DFT results

Calculations on HfTiPdCu (space group P4mm) with DFT-PBEsol yield a density of states within about 0.2 eV of the Fermi level of 0.543 states/eV per atom, a shear modulus (Hill average) of 66.05 GPa, a Young's modulus (Hill average) of 173.1 GPa, an elastic constant C11 of 201.6 GPa, an elastic constant C12 of 125.2 GPa and an elastic constant C13 of 125.0 GPa.
Calculations on a neutral antimony-site vacancy (site 3 of 3) in Ga7As4Sb3 (space group Cm) (28-atom host supercell, chemical potentials taken from the elemental phases) with WC (remark: doubtful: it includes the strain energy of another functional's geometry) yield a defect formation energy of 2.67 eV.
Calculations on La2CuZnSi2 (space group P-6m2) with optB88-vdW yield a density of states within about 0.4 eV of the Fermi level of 0.679 states/eV per atom.
Calculations on Li substituting for Mg in Mg3Ir2CuIn3 (space group P-62m) (1 in 9) with DFT-r2SCAN yield a substitution energy of 0.24 eV.